Compound  Symmetry  Case  Method  Remark  Calculated VBM–CBM gap [eV]  observed
tetragonal B7NAs6  I-4m2  -  hybrid DFT (HSE06)  -  0.94  -
WO3  Pbcn  at 12 GPa  M08-SO  -  6.07  WO3 (P21/c) at ambient pressure: band gap 2.7 eV (indirect)
Pd4AuSn  C2/m  -1.5% uniaxial strain along [001]  HSEsol  -  0.00  -
monoclinic Ag3AlGa2O6  C2/m  uniaxial strain ε = +2% along [001]  hybrid DFT (HSE06)  -  2.29  -
orthorhombic HfTaNbMo3  Cmm2  using the TiTaNbMo3 cell parameters  hybrid DFT (HSE06)  -  0.00  -
orthorhombic Ta3Mn  Cmmm  using the W3Mn cell parameters  hybrid DFT (HSE06)  -  0.00  -
monoclinic ordered Cd0.4Zn0.6O  Cm  uniaxial strain ε = +2.4% along [100]  DFT (LDA)  doubtful: the gap is so narrow that the bands may be crossed or inverted  0.05  Cd0.4Zn0.6O (alloy, wurtzite, P63mc): optical gap 2.95 eV (direct, electrodeposited polycrystalline film, optical transmission)
YScNb2Ge2  P4mm  -  HSEsol  -  0.00  -
monoclinic InAl2NAs2  Cm  at 12 GPa  hybrid DFT (HSE06)  -  0.00  -
tetragonal ordered Mg0.2Hg0.8S0.2Te0.8  I-4m2  -  optB86b-vdW  -  0.00  -
cubic sodium antimonide  Fm-3m  ε_biax = +0.75% in the (001) plane  N12-SX  -  0.89  unstrained Na3Sb (α, P63/mmc): band gap 1.1 eV
CaGa4O7  C2/c  -  hybrid DFT (HSE06)  -  4.49  -